Computed values

CsCl-type ZnMn, -3.6% (001) biaxial strain; PBEsol; total magnetic moment per atom 0.00 μB per atom
Co2NiIn (I4/mmm), +2.4% biaxial strain in the (001) plane; rVV10; total magnetic moment per atom 0.76 μB per atom
NiRhRu (P3m1); r2SCAN (remark: doubtful); total magnetic moment per atom 0.31 μB per atom
K9TiFe2F18 (P-3m1); PBE+U; total magnetic moment per atom 0.30 μB per atom
AlB2-type erbium disilicide, -3% (0001) biaxial strain; LDA (remark: doubtful); total magnetic moment per atom 0.81 μB per atom
VMoTe4 (P-6m2), +1.5% (0001) biaxial strain; LDA; total magnetic moment per atom 0.12 μB per atom
GaNiSr2F9 (P21); r2SCAN; total magnetic moment per atom 0.15 μB per atom
MnCdSe2 (Pm), +2% (100) biaxial strain; LDA; total magnetic moment per atom 0.00 μB per atom